DFT results

adsorption system of CHF₃ on hydroxylated TiO₂(001) (anatase), 4.7 terminal OH nm^-2, not dissociated, surface concentration 0.78E14 cm-2 by r²SCAN+rVV10 (remark: the real surface's reconstruction is left out) => shortest nonbonded distance from adsorbate F to surface Ti 3.17 Å, largest change in C-F bond length on adsorption 0.018 Å, largest change in C-H bond length on adsorption -0.002 Å
TiN(111) with a full layer of O in place of the next N layer, with adsorbed F₂, not dissociated, surface concentration 1.08E14 cm-2 by r²SCAN+rVV10 (remark: a lower site may have been missed; an idealized termination; at best metastable, as a reacted form is lower in r2SCAN+rVV10) => shortest nonbonded distance from adsorbate F to surface Ti 3.17 Å, largest change in F-F bond length on adsorption 0.026 Å